Formula; Symmetry; Case; Functional; Seebeck coefficient α for a doping density of 1e+18/cm³ at 900 K [uV/K]; Seebeck coefficient α for a doping density of 1e+19/cm³ at 900 K [uV/K]; Seebeck coefficient α for a doping density of 1e+20/cm³ at 900 K [uV/K]; Seebeck coefficient α for a doping density of 1e+21/cm³ at 900 K [uV/K]
ordered BaSe₁.₅S₀.₅; P1; free holes; HSE06 + SOC; 706; 509; 312; 137